DFT results

compound & case & functional & remark & 0 K thermochemical limit for the reaction [eV] \\
\hline
gas-phase OH⁺ formation via e⁻ + TeO(OH) → TeO + OH⁺ + 2e⁻ & - & CCSD(T)//ωB97X-D3(BJ) & not checked against measurements & 15.70 \\
the gas-phase dissociative electron attachment e⁻ + InF3 → InF2 + F⁻ & - & CCSD(T)//ωB97X-D3(BJ) & not checked against measurements & 1.09 \\
gas-phase CO⁺ formation via e⁻ + CoH(CO)3 → CoH(CO)2 + CO⁺ + 2e⁻ & - & ωB97M-V//ωB97X-D3(BJ) & not checked against measurements; unsure, as CCSD(T) disagrees; the double hybrid and the other functionals disagree & 15.33 \\
gas-phase ion-pair formation e⁻ + SeMe(vinyl) → Se(vinyl)⁻ + CH3⁺ + e⁻ & - & PBE0-D3(BJ)//ωB97X-D3(BJ) & not checked against measurements & 10.56 \\
dissociative electron attachment to gas-phase CuCl(C2H4) producing CuCl⁻ and C2H4 & - & ωB97M-V//ωB97X-D3(BJ) & not checked against measurements & 0.29 \\
production of CH3⁻ plus C2H3 by dissociative attachment of a free electron to vapor-phase C3H6 & parent molecule: propene & PBE0-D3(BJ)//ωB97X-D3(BJ) & not checked against measurements & 4.31 \\
the gas-phase dissociative ionization e⁻ + ZrCp(NMe2)3 → Zr(NMe2)3⁺ + Cp + 2 e⁻ & - & B2GP-PLYP-D3(BJ)//ωB97X-D3(BJ) & not checked against measurements & 9.38 \\
gas-phase DI process e⁻ + AcOH → 2e⁻ + CH3CO⁺ + OH & parent molecule: acetic acid & B2GP-PLYP-D3(BJ)//ωB97X-D3(BJ) & this method's mean absolute error is over its lab check's limit & 11.49 \\
the gas-phase ion-pair formation e⁻ + CuCp(N2) → Cu(N2)⁺ + Cp⁻ + e⁻ & - & PBE0-D3(BJ)//ωB97X-D3(BJ) & not checked against measurements & 8.46 \\
gas-phase ion-pair formation e⁻ + GaMeBr2 → GaBr2⁻ + CH3⁺ + e⁻ & - & CCSD(T)//ωB97X-D3(BJ) & not checked against measurements & 9.80 \\
the gas-phase dissociative ionization e⁻ + CF3COOH → CF2C(O)OH + F⁺ + 2 e⁻ & parent molecule: trifluoroacetic acid & r2SCAN-D4//ωB97X-D3(BJ) & - & 22.34 \\
reaction HNO(g) + e⁻ → NO⁻(g) + H(g) & - & CCSD(T)//ωB97X-D3(BJ) & not checked against measurements & 2.00 \\
dissociative electron attachment to gas-phase ScCl3(OH2) producing ScCl3⁻ and H2O & - & CCSD(T)//ωB97X-D3(BJ) & not checked against measurements & -0.44 \\
gas-phase dissociative ionization e⁻ + RhCp(CO)(CNMe) → RhCp(CO)⁺ + CNMe + 2 e⁻ & CNMe: methyl isocyanide & ωB97M-V//ωB97X-D3(BJ) & not checked against measurements & 8.94 \\
gas-phase EI fragmentation pathway RuH2(CO)3 + e⁻ → RuH(CO)3 + H⁺ + 2e⁻ & - & PBE0-D3(BJ)//ωB97X-D3(BJ) & not checked against measurements & 16.43 \\
gas-phase dissociative electron attachment e⁻ + ZrCl3(Me-amd) → ZrCl2(Me-amd) + Cl⁻ & Me-amd: N,N'-dimethylacetamidinato & PBE0-D3(BJ)//ωB97X-D3(BJ) & not checked against measurements & 1.18 \\
the gas-phase dissociative electron attachment e⁻ + VO(OMe)2 → VO(OMe) + OCH3⁻ & - & r2SCAN-D4//ωB97X-D3(BJ) & not checked against measurements & 3.23 \\
the gas-phase dissociative electron attachment e⁻ + VMe2 → VMe⁻ + CH3 & - & PBE0-D3(BJ)//ωB97X-D3(BJ) & not checked against measurements & 1.87 \\
the gas-phase dissociative ionization e⁻ + ClF5 → ClF4⁺ + F + 2 e⁻ & - & ωB97M-V//ωB97X-D3(BJ) & not checked against measurements & 12.75 \\
gas-phase CH3⁺ formation via e⁻ + CH3CCl3 → CCl3 + CH3⁺ + 2e⁻ & parent molecule: 1,1,1-trichloroethane & r2SCAN-D4//ωB97X-D3(BJ) & - & 13.40 \\
the gas-phase dissociative electron attachment e⁻ + RhH(OAc)2 → RhH(OAc) + OAc⁻ & - & PBE0-D3(BJ)//ωB97X-D3(BJ) & not checked against measurements & 0.95 \\
dissociative electron attachment to gas-phase BH2(NH2) producing BH2⁻ and NH2 & - & ωB97M-V//ωB97X-D3(BJ) & not checked against measurements; a ground state's spin is unsure & 5.84 \\
gas-phase EI fragmentation pathway RhI(CO)2 + e⁻ → Rh(CO)2 + I⁺ + 2e⁻ & - & PBE0-D3(BJ)//ωB97X-D3(BJ) & not checked against measurements; includes a large, rough spin-orbit shift & 13.03 \\
gas-phase ion-pair formation e⁻ + V(OMe)3 → V(OMe)2⁺ + OCH3⁻ + e⁻ & - & PBE0-D3(BJ)//ωB97X-D3(BJ) & not checked against measurements & 8.96 \\
dissociative electron ionisation of an isolated SiClI3 molecule into SiI3⁺, atomic chlorine and 2 outgoing electrons & - & PBE0-D3(BJ)//ωB97X-D3(BJ) & not checked against measurements & 11.47 \\
dissociative attachment (e + ClO → O⁻ + Cl, gas phase) & - & ωB97M-V//ωB97X-D3(BJ) & not checked against measurements & 1.31 \\
gas-phase ion-pair formation e⁻ + InMe2(NCO) → InMe2⁺ + NCO⁻ + e⁻ & - & CCSD(T)//ωB97X-D3(BJ) & not checked against measurements & 6.51 \\
production of OH⁻ plus Zr(OH) by dissociative attachment of a free electron to vapor-phase Zr(OH)2 & - & ωB97M-V//ωB97X-D3(BJ) & not checked against measurements; a ground state's spin is unsure & 3.62 \\
F⁻ + Ti(OH)⁺ ion-pair channel of gas-phase TiF(OH) under electron impact & - & r2SCAN-D4//ωB97X-D3(BJ) & not checked against measurements; an electronic state is unsure & 9.74 \\
the gas-phase ion-pair formation e⁻ + CaH2 → CaH⁺ + H⁻ + e⁻ & - & r2SCAN-D4//ωB97X-D3(BJ) & not checked against measurements & 7.38 \\
gas-phase DI process e⁻ + PH2(NH2) → 2e⁻ + PH2⁺ + NH2 & - & ωB97M-V//ωB97X-D3(BJ) & not checked against measurements & 12.95 \\
gas-phase electron-impact ion-pair formation e⁻ + (InCl3)2 → InCl3⁺ + InCl3⁻ + e⁻ & - & PBE0-D3(BJ)//ωB97X-D3(BJ) & not checked against measurements & 9.66 \\